Calculated properties

At the DFT (LDA) level, intermetallic Ti2WAl2 in C2/m shows a DOS within ~0.2 eV of E_F of 0.717 states/eV per atom.
According to MS2, Al2F3 (aluminum fluoride) in C2/m has a DOS within ~0.2 eV of E_F of 0.051 states/eV per atom.
According to hybrid DFT (HSE06), intermetallic MoRu6Co3 in P3m1 has a DOS within ~0.2 eV of E_F of 0.527 states/eV per atom, an electron spin polarization in an energy window around E_F of 3.67 % and a maximum spin magnetic moment on a single atom of 2.271 μ_B.
At the WC level, intermetallic Fe5Pt4Co in P4/mmm shows a DOS within ~0.2 eV of E_F of 0.763 states/eV per atom, an electron spin polarization in an energy window around E_F of -48.66 % and a maximum spin magnetic moment on a single atom of 2.991 μ_B.
At the optB88-vdW level, double perovskite WCuSr2O6 ((100) plane strained biaxially by +0.75%) shows a DOS within ~0.2 eV of E_F of 0.298 states/eV per atom.
At the DFT-PBEsol level, In5N2Sb3 in Imm2 (under uniaxial strain of -0.8% in the [010] direction) shows a DOS within ~0.2 eV of E_F of 0.246 states/eV per atom, a strain energy of 0.559 meV atom⁻¹ and a σ (uniaxial, tension positive) of -0.816 GPa.
At the DFT (r2SCAN) level, NbAlF3 (niobium aluminum fluoride) in Pm-3m shows a DOS within ~0.2 eV of E_F of 1.312 states/eV per atom.
At the MN15-L level, intermetallic Sc2AuGa3 in P3m1 (shear strain of +5.4% between the [0001] and [11-20] directions) shows a DOS within ~0.2 eV of E_F of 0.264 states/eV per atom.
At the HISS level, intermetallic LiY2Cu2 in P4/mbm (under 4 GPa) (remark: doubtful) shows a DOS within ~0.2 eV of E_F of 0.689 states/eV per atom.
At the DFT (r2SCAN) level, NbMo7 in P4/mmm (at 5 GPa) shows a DOS within ~0.2 eV of E_F of 0.503 states/eV per atom.
According to DFT (r2SCAN), La2O2Cl5 in Cmmm has a DOS within ~0.2 eV of E_F of 0.247 states/eV per atom.
At the DFT (LDA) level, intermetallic Ta5Mn4Fe in P4/mmm shows a DOS within ~0.2 eV of E_F of 0.459 states/eV per atom, an electron spin polarization in an energy window around E_F of 24.55 % and a maximum spin magnetic moment on a single atom of 0.577 μ_B.